Computed values

When Ir substituting for Zr (IrZr) in monoclinic zirconium dioxide (charge -1, atom: Zr with 7 O at 2.05 to 2.31 Å, 3.7 Å from the defect) is calculated with r2SCAN meta-GGA, the ground-state partial charge on zirconium from Bader analysis is 2.65 e and the shift in the QTAIM atomic charge of Zr from its value in the defect-free crystal is -0.01 e.